Simulation summary

formula & case & functional & remark & result \\
\hline
SiO2(101) (α-cristobalite, 4.9 single silanols/nm²) & band of the O-H stretch of weakly hydrogen-bonded OH bonded to Si (the lower in wavenumber of 2 such; 2 modes per cell) at the reacting site after the step Zn-O-H* + HfCl4 → Zn-O-HfCl3* + HCl (earlier: ZnMe2 binds at O-H and loses Me as CH4, then H2O replaces the grafted group's Me with OH, releasing CH4), cell area 1.6 nm² & rev-vdW-DF2 & the product may have lower forms & bond length averaged over the stretching bonds 0.979 Å \\
β-Si3N4(0001) with 6.0 NH2/nm² and 6.0 NH/nm² & band of the antisymmetric N-H stretch of NH2 bonded to Si (one mode per cell) at the reacting site after the step N-H* + Hf(NMe2)4 → N-Hf(NMe2)3* + HNMe2, cell area 1.5 nm² & rev-vdW-DF2 & the product may have lower forms & bond length averaged over the stretching bonds 1.023 Å \\
bare Ru(0001) surface & band of the symmetric Ru-C stretch of CH3 bonded to three Ru (3 modes per cell) at the reacting site after the step AlMe2* → AlMe* + Me* (earlier: AlMe3 monomer dissociates at its bond to Me), cell area 1.0 nm² & r2SCAN+rVV10 & one Me had left the Al atom beforehand, which the equation doesn't show; the product may have lower forms & bond length averaged over the stretching bonds 2.293 Å; longitudinal interatomic force constant (Cartesian IFC) of the bond 2.2 eV/Å² \\
hydroxyl-covered (0001) face of alpha-Al2O3 with 15.3 bridged OH groups/nm² & band of the O-H stretch of weakly hydrogen-bonded OH bonded to two Al (the higher in wavenumber of 2 such; 2 modes per cell) at the reacting site after the step Ru(chd)(CO)3 → Ru(chd)(CO)2* + CO (chd = 1,3-cyclohexadiene), cell area 1.4 nm² & DFT-PBEsol & the product may have lower forms & bond length averaged over the stretching bonds 0.970 Å \\
amorphous InGaZnO4 with 6.9 OH per nm² & band of the W-F stretch of F bonded to W (mixed with the W-O stretch of OH bonded to Ga and W; skeletal bend at W bonded to five F and two O; the 3rd highest in wavenumber of 3 such; one mode per cell) at the reacting site before the step O-WF5* + H2O → O-WF4(OH)* + HF (earlier: WF6 binds at O-H and loses F as HF), 1.2 nm² cell & rev-vdW-DF2 & one small patch, and a learned potential made the glass & bond length averaged over the stretching bonds 1.932 Å \\
Si(111) slab with a single H atom adsorbed on every top-layer atom & band of the antisymmetric Hf-N stretch of N bonded to two C and Hf (mixed with the rock of CH3 bonded to C; one mode per cell) at the reacting site after the step Si-H* + Hf(NEtMe)4 → Si-Hf(NEtMe)3* + HNEtMe, cell area 1.2 nm² & r2SCAN+rVV10 & the product may have lower forms & bond length averaged over the stretching bonds 2.011 Å; longitudinal interatomic force constant (Cartesian IFC) of the bond 19.7 eV/Å²; share of the assigned vibration in the band 33 % \\
half a monolayer of O in threefold-hollow sites on W(110), 2×1 & band of the symmetric C-H stretch of CH3 bonded to N (one mode per cell) at the reacting site after the step SiMe3(NMe2) → SiMe3* + NMe2*, cell area 1.1 nm² & r2SCAN+rVV10 & the product may have lower forms & bond length averaged over the stretching bonds 1.095 Å; longitudinal interatomic force constant (Cartesian IFC) of the bond 29.0 eV/Å² \\
a-HfO2 terminated by OH at an areal density of 6.7 nm⁻² & band of the symmetric C-H stretch of CH3 bonded to Si (3 modes per cell) at the reacting site after the step O-H* + SiMe3(NMe2) → O-SiMe3* + HNMe2, cell area 1.2 nm² & DFT-PBEsol & one small patch, and a learned potential made the glass; the product may have lower forms & bond length averaged over the stretching bonds 1.105 Å \\